DFT results

compound & space group & system & method & remark & result \\
\hline
rhombohedral LaAlO3 & R-3c & Ni on Al's site, net spin 0 μB at charge +1 and 1 μB at charge 0 & HSE06 hybrid DFT & from an extrapolated curve; such barriers missed their lab check, and real ones can be far lower & classical electron capture barrier at charge +1 from the configuration coordinate diagram 2.02 eV \\
clean Mo(110) surface & - & gain peak (mostly the C-H stretch of CH3 bonded to Al and Mo) in the infrared difference spectrum (after less before, reacting groups only, field normal to the surface, 20 cm-1 line width) of the step AlMe3 → AlMe2* + Me*, A$_{cell}$ = 1.1 nm² & r2SCAN+rVV10 & not checked against measurements; the product may have lower forms & IR intensity gained per cell (single-line equivalent at equal height) 1.7 km/mol \\
Si0.5Ge0.5(100)-(2×1), with one Cl on each dimer atom & - & etch step (*Si)GeCl3 + *Ge-Cl → *Si + *Ge + GeCl4(g) (GeCl4 leaving, with a neighbour's Cl; once the site has reacted with 2 Cl2), at the Ge that starts bonded to Cl at 2.18, Cl at 2.18, Cl at 2.19, Cl at 2.78 and Si at 2.53 Å, whose 2.53 Å bond breaks, 1.22 nm² cell & r2SCAN+rVV10 & includes the strain of a crowded layer; one random arrangement of the alloy; the saddle covers only a later part of the step & Ge-Cl distance at the transition state (a bond that the reaction forms) 2.59 Å; germanium–chlorine separation in the transition state for the bond that breaks 2.41 Å; germanium–silicon separation in the transition state for the bond that breaks 5.50 Å \\
NH$_{3}$-assisted hydrolysis of the Si–Si bond in the silicon cluster model SiH(OH)$_{2}$-SiH$_{3}$ in aqueous solution & - & microsolvated by 3 extra waters, 1 mol/L etchant, associative route, not the most favorable path found & r2SCAN-D4/SMD//B3LYP-D4 & this method missed its lab check & Gibbs energy of activation at 25 °C taken as the largest increase from the reactants or any preceding minimum 46.4 kJ mol⁻¹ \\
monoclinic ZrO2 & P21/c & S on O's site, charge +3, spin 1/2, on the O site with 3 Zr at a mean 2.09 Å, about C1 symmetry, nucleus: O with 4 Zr at 2.07 to 2.30 Å, 2.61 Å from the atom with the most spin & r2SCAN on HSE06 geometries & this charge is never the stable one & electric quadrupole interaction constant eQV_zz/h of O-17 -1.28 MHz; ∫(ρ↑ − ρ↓) dV over the atom's Voronoi cell 0.017 electrons \\
a (001) superlattice of perovskite BaTiO3 and CaTiO3 & - & 1 and 1 cation planes in turn, stress-free, space group Pmm2 & r2SCAN+rVV10 & not checked against measurements & effective number of neighbours coordinating calcium 8.7; maximum atomic displacement of Ca relative to its ideal position 0.41 Å; mean titanium–ligand distance 1.930 Å; minimum Ti bond distance d$_{min}$ 1.816 Å; effective number of neighbours coordinating titanium 5.3; maximum atomic displacement of Ti relative to its ideal position 0.21 Å \\
Pd3Si-terminated Fe2P-type Pd2Si(0001) / 7 atomic planes of Ta-terminated rock-salt TaN(111) / Pd3Si-terminated Fe2P-type Pd2Si(0001) junction & - & bottom layer first, near-coincidence cell with 1, 4 and 1 surface unit cells, strain no more than 2.7%, twist angles between neighbouring crystals' close-packed directions θ$_{1}$ = 9°, θ$_{2}$ = 9°, parallel lead orientations (no twin) & RPBE & the same calculation in r2SCAN missed its lab check; an idealized interface; a layer is distorted or partly rebuilt; a lower structure may exist & work of adhesion between the lower Pd$_{2}$Si and the TaN 3.42 J/m^2; adhesion work between TaN and the top Pd$_{2}$Si 3.42 J/m^2 \\
GaAs (F-43m) with Pb replacing 1.56% of the Ga atoms (3.4×10²⁰ cm⁻³) & - & periodic charge-neutral doping, pristine r2SCAN lattice constants, SOC not included & TASK on r2SCAN geometries & not checked against measurements & conduction band velocity normalized to the undoped band's at the level one electron per dopant would reach (corrected for the dopant array's band folding) 0.98; Bloch character of the unfolded conduction band at the filling level for one electron per dopant atom 87 %; Pb-projected weight of the conduction band at the E$_{F}$ expected for one electron per dopant 0.5 %; fraction of the conduction band on the replaced host atom prior to doping, at the filling level for one electron per dopant 1.0 % \\
the second transition state in the aqueous oxidation of the Al-As bond of AlCl2(H2O)-AsH2 (a cluster model of AlAs) by Br2 & - & 3 further explicit waters, etchant at 1 mol/L, multistep oxidation; at this point: Al-As breaks & B3LYP-D4/C-PCM & - & Al-As bond distance (bond to the leaving group) 3.199 Å; absolute value of the imaginary frequency 31 cm^-1 \\
amorphous Si3N4 with 4.3 NH2 and 4.3 NH per nm² & - & etch step (*N)2SiF2 + HF(g) → (*N)SiF3 + *NH (HF breaking the Si-N back bond; once the site has reacted with 1 HF), at the Si that starts bonded to F at 1.59, F at 1.60, N at 1.72 and N at 1.73 Å, whose 1.72 Å bond breaks, 1.16 nm² cell & r2SCAN+rVV10 & its edge-sharing tetrahedra may be unusually reactive; one patch of a glass that a learned potential made; one site of one small amorphous model; the surface is metastable, as it has a lower form & computed thin-slab band gap including surface states with the products adsorbed 3.92 eV \\
amorphous In-Ga-Zn oxide (In:Ga:Zn = 3:1:2) & - & In atom (with a share of the trapped electrons; neighbours O at 2.15, 2.16, 2.22 and 2.22 Å; nearest metal In at 2.73 Å; 2.15 Å from the defect) at an O vacancy holding one H (charge -1; as H on metal; the missing O was bonded to 3 In and 1 Ga; nearest metals In at 2.0 Å, Ga at 2.1 Å, In at 2.2 Å, In at 2.2 Å and Zn at 3.3 Å) & HSE06 ΔSCF on r2SCAN geometries & not checked against measurements; a learned potential made the glass; it may ionize in a larger cell; metals trap two of the electrons, and in HSE06 such forms are almost never as stable as charge +1; without the cell's charged background, about 0.2 eV higher per unit of positive charge & In 3d core-level shift (CLS) from the mean In binding energy in the pristine film -0.52 eV \\
a-SiO$_{2}$ (4.1 OH/nm²) & - & reaction O-H* + O-Sn(OH)3* → (O)2Sn(OH)2* + H2O (condensation; following O-H* + SnCl4 → O-SnCl3* + HCl and then O-SnCl3* + H2O → O-SnCl2(OH)* + HCl and then O-SnCl2(OH)* + H2O → O-SnCl(OH)2* + HCl and then O-SnCl(OH)2* + H2O → O-Sn(OH)3* + HCl; the grafted Sn is bonded to one O and one OH of the surface), lateral cell size 1.45 nm² & transition-state theory on r2SCAN+rVV10 & not checked against measurements; one patch of a glass that a learned potential made; the products lie above the transition state & common logarithm of the barrier-crossing rate coefficient in s⁻¹ at 100 °C 8.8; common logarithm of the barrier-crossing rate coefficient in s⁻¹ at 200 °C 9.6; common logarithm of the barrier-crossing rate coefficient in s⁻¹ at 300 °C 10.0; common logarithm of the barrier-crossing rate coefficient in s⁻¹ at 400 °C 10.4 \\
ferroelectric orthorhombic hafnium oxide & - & complex formed by tantalum on the hafnium site and magnesium on the hafnium site, charge 0, spin 1/2, about C1 symmetry, nucleus: Ta with 7 O at 1.86 to 2.22 Å, part of the defect, 3.49 Å from the atom with the most spin & DD-PBE0 on HSE06 geometries & transition-metal guests' couplings missed their lab check; this charge is never the stable one; the PAW potential made test molecules' isotropic parts too large; the electron may be partly the host's own; the isotropic part lacks core polarization & isotropic part a$_{iso}$ of the ¹⁸¹Ta hyperfine tensor -0.59 MHz \\
otherwise bare InN(10$\bar{1}$0) & - & reaction C2H5* → H* + C2H4(g) (β-hydride elimination; the group's β H atom goes to a surface N atom that is three or more bonds from its site) at two bonded surface atoms (In-C2H5 and N-H), lateral cell area of 1.61 nm² & HSE06-D3(BJ)//r2SCAN+rVV10 & not checked against measurements & energy change of reaction, final state = separated products 0.76 eV \\
bare Rh(111) & - & band of the scissor of CH2 bonded to C and Rh (mixed with the antisymmetric deformation of CH3 bonded to C; one mode per cell) at the reacting site after the step ZnEt2 → ZnEt* + Et*, 1.0 nm² cell & r2SCAN+rVV10 & the product may have lower forms & contribution of the assigned motion to the band 53 % \\
hydroxylated α-Al$_{2}$O$_{3}$(0001) surface with 15.3 bridging OH groups per nm² & - & surface O atom (bonded to 2 Al, and to Al of the adsorbate; accepting an H bond from O; 0.1 Å above the adsorbate-free surface's top heavy atom) beside the adsorbed product of the step O-H* + AlH3(NEtMe2) → O-AlH2(NEtMe2)* + H2, adsorbed at a surface density of 0.73 × 10¹⁴ per cm² & r2SCAN ΔSCF on r2SCAN+rVV10 geometries & its lab check passed, but had no case like this; the product may have lower forms & binding energy E$_{b}$ of the oxygen 1s level with respect to the vacuum level of the surface without adsorbates (calibrated to one measured line) 534.01 eV; oxygen 1s core-electron binding energy shift (ΔCEBE) from the same level in the substrate -0.23 eV; O 1s core-level shift excluding final-state screening, relative to the same line of the substrate -0.44 eV; ΔBE_final(O 1s) vs. substrate peak 0.21 eV \\
reaction CHCCHC* → 2 CHC* on Ni/Si-terminated NiSi(010) (axes b < a < c) & - & - & harmonic transition-state theory on r2SCAN+rVV10//rev-vdW-DF2 & the same calculation in rev-vdW-DF2 missed its lab check on barriers; the surface itself rearranges & log10(k$_{f}$/s⁻¹) at 200 °C -0.4; log10(k$_{f}$/s⁻¹) at 300 °C 2.2; log10(k$_{f}$/s⁻¹) at 400 °C 3.9; log10 of the reverse rate constant in s⁻¹ at 300 °C, per site at unit coverages 4.4 \\
reaction Pt(MeCp)(CH3)3(g) + (CH3)3CNH2(g) → Pt(s) + CH3C(CH2)NH2(g) + 5 C2H4(g) & - & - & optB88-vdW//rev-vdW-DF2 & this method missed its lab check, putting depositions too far uphill & ZPE-uncorrected reaction energy (electronic energies only) 2.45 eV; reaction Gibbs energy at 200 °C with all gaseous species at partial pressures of 1 bar -0.81 eV; reaction Gibbs energy at 300 °C with all gaseous species at partial pressures of 1 bar -1.42 eV; reaction Gibbs energy at 400 °C with all gaseous species at partial pressures of 1 bar -2.02 eV \\
shorted capacitor of tetragonal (P42/nmc) HfO2 (100) between O-ended RuO2(100) electrodes & - & 8 cation planes thick, clamped to the polar phase's lattice, pseudocubic indices, fourfold axis in the plane along the polar phase's long axis, rutile RuO2 strained to fit the film, abrupt single-domain model & LDA on r2SCAN+rVV10 geometries & not checked against measurements; the film's middle turned polar; an electrode reconstructed; an energy is sensitive to spin; an electrode reconstructed in the reference capacitor & E − E$_{polar}$ for the same capacitor stack -44 meV per formula unit \\
Si substituted for one N atom 2.1 Å below the TiN(100) surface & - & - & BEEF-vdW on rescaled rev-vdW-DF2 geometries & the same calculation in rev-vdW-DF2 missed its lab check on pure metals; reference state: run without spin, though it may be magnetic & segregation energy relative to the equivalent site 4.3 Å below the surface (negative if this site is favored) -0.26 eV \\
inward diffusion of N at the Si/Ti-terminated TiSi(210) surface & - & axes b < c < a, the most weakly bound atom of an adsorbed layer of 10.3 N atoms/nm² (10 per cell), with the others left on the surface, from its most stable site up to 2.15 Å deep to that 2.15 to 4.3 Å deep & RPBE on rescaled rev-vdW-DF2 geometries & not checked against measurements; the layer reconstructs the surface, and other reconstructions may be lower & overall electronic energy barrier (w/o ZPVE) 1.83 eV \\
amorphous In-Zn mixed oxide with a molar In-to-Zn ratio of 2:1 & - & O atom (bonded to 2 In and 2 Zn; 2.89 Å from the defect) at interstitial H (charge -1; as H on metal; nearest metals Zn at 1.6 Å, Zn at 1.8 Å, Zn at 2.9 Å, In at 2.9 Å and In at 3.1 Å) & r2SCAN meta-GGA & such values missed their lab check; a learned potential made the glass; usually not the lowest form at this charge & NQCC C_Q for ¹⁷O 1.68 MHz; η$_{Q}$ 0.14 \\
the second intermediate in the aqueous cleavage of the Si-N bond of Si(NH2)2(OH)-NHSiH3 (a cluster model of silicon nitride) by F⁻ & - & 6 further explicit waters, etchant at 1 mol/L, associative path; at this point: adduct & B3LYP-D4/C-PCM & - & Si-N bond distance (bond to the leaving group) 2.092 Å; Si-F bond length (entering group) 1.702 Å; angle θ between the newly formed bond and the bond to the leaving group (LG) 180 deg \\
Si–N hydrolysis at SiF$_{2}$-NH in cyclic SiF$_{2}$NH(SiH$_{2}$NH)$_{3}$ (silicon nitride cluster model, aq, H$_{3}$PO$_{4}$-assisted) & - & 3 additional explicit water molecules, 1 M etchant, associative mechanism & ωB97M-V/SMD//B3LYP-D4 & this method missed its lab check & Gibbs free energy change ΔG from the free reactants to the 7th intermediate (adduct) at 25 °C 9.5 kJ mol⁻¹; Gibbs energy of the eighth transition state relative to the separated reactants (H transfer, 25 °C) 14.1 kJ/mol; Gibbs energy of the eighth intermediate relative to the separated reactants (adduct, 25 °C) -0.9 kJ/mol; Gibbs energy of the ninth transition state relative to the separated reactants (Si-N breaks, 25 °C) 22.8 kJ/mol; free energy of the product complex with respect to the isolated reactants at 25 °C -37.3 kJ mol⁻¹ \\
amorphous phase of SnO$_{2}$ & - & one Ne atom, at one cell's bottleneck, in a ring of 6 Sn and 6 O atoms, centred 1.53 Å from the nearest atom of the undisturbed glass, closest contact Ne to O 2.14 Å & r2SCAN+rVV10 & not checked against measurements; a learned potential made the glass; bonds of the glass change & E$_{a}$ for permeation (highest transition state on the easiest route through the glass vs. the free gas) 2.47 eV; E$_{a}$ for diffusion (highest transition state on the easiest route through the glass vs. the most stable site) 2.61 eV; zero-point contribution to the permeation barrier 0.04 eV \\
clean Ru(0001) surface & - & band of the skeletal bend at C bonded to O and Ru (mixed with the skeletal bend at Ru bonded to C and 9 Ru; 4 modes per cell) at the reacting site after the step W(CO)5* → W(CO)4* + CO* (earlier: W(CO)6 dissociates at its bond to CO), A$_{cell}$ = 1.0 nm² & rev-vdW-DF2 & such values missed their lab check in r2SCAN+rVV10; the product may have lower forms & intensity-weighted harmonic frequency ΣI_iω_i/ΣI_i 405 cm^-1 \\
molybdenum vacancy close to the a-HfO$_{2}$/ML-MoS$_{2}$ interface & - & 3.0 Å into the 2D MoS$_{2}$ monolayer from interface 1, 6 S nearest neighbours & HISS & one site in one model; the carrier is trapped on other atoms nearby; not converged with the cell's size; the same calculation in HSE06 missed its lab check & effective U for charge state -2 0.64 eV \\
reaction Cu(P(CH3)3)(Cp)* + H* → Cu(P(CH3)3)* + CpH* on Al/Cu-terminated θ-CuAl2(101) & - & - & harmonic transition-state theory on optB88-vdW//rev-vdW-DF2 & the same calculation in rev-vdW-DF2 missed its lab check on barriers; only an estimate, as no saddle converged & log10 of the reverse rate constant in s⁻¹ at 300 °C, per site at unit coverages 4.7 \\
amorphous InGaZnO_x (In/Ga/Zn molar ratio 2/3/1) & - & O atom (bonded to 3 In and 1 Ga; 2.98 Å from the defect) at an O vacancy (charge +2; the missing O was bonded to 1 In, 1 Ga and 1 Zn; nearest metals Zn at 2.3 Å, In at 2.4 Å, Ga at 2.6 Å, In at 3.0 Å and In at 3.2 Å) & LAK on r2SCAN geometries & such values missed their lab check; a learned potential made the glass; includes a lasting rearrangement of the glass & NQCC C_Q for ¹⁷O -1.20 MHz \\
wurtzite beryllium oxide & P6$_{3}$mc, #186 & complex formed by boron on the beryllium site and boron on the beryllium site, charge -2, atom: O with 1 B at 1.40 Å and 2 Be at 1.54 to 1.58 Å, 1.4 Å from the defect & r2SCAN meta-GGA & leaves out electrons in basins with no nucleus & ground-state Bader charge of O -1.68 e; change in O Bader charge relative to the perfect crystal 0.04 e \\
amorphous In-Ga oxide (In:Ga = 3:1) & - & O atom (bonded to 4 In at 2.11 to 2.22 Å), defect-free, quenched sample 7 & r2SCAN with semicore states & such values missed their lab check; a learned potential made the glass & NQCC C_Q for ¹⁷O 0.99 MHz \\
amorphous In-Ga mixed oxide with a molar In-to-Ga ratio of 1:5 & - & O atom (bonded to 1 In and 2 Ga; 3.39 Å from the defect) (the higher in shift of 2 such) at interstitial H (charge -1; as a hydroxyl; nearest metals Ga at 2.6 Å, Ga at 2.6 Å, Ga at 2.7 Å, Ga at 2.8 Å and Ga at 3.0 Å) & r2SCAN meta-GGA & not checked against measurements; a learned potential made the glass; metals trap two of the electrons, and in HSE06 such forms are almost never as stable as charge +1; includes a lasting rearrangement of the glass; without the cell's charged background, about 0.2 eV higher per unit of positive charge; with the core hole its sign may differ & O 1s BE shift (initial state only) vs. mean O BE of the defect-free film 0.00 eV; initial-state O 1s core-level binding energy shift relative to the same atom in the defect-free structure 0.16 eV \\